AM05 run on Cd2Hg3ZnSe6 in #156, neutral missing Hg atom (site 2 of 3), 36-atom cell, from the pure elements (remark: doubtful: it includes the strain energy of another functional's geometry) finished: formation energy = 2.2 eV
DFT (PBEsol) run on TaNbMoP3 in Cm, neutral Mo vacancy, 36-atom cell, from the pure elements finished: formation energy = 3.4 eV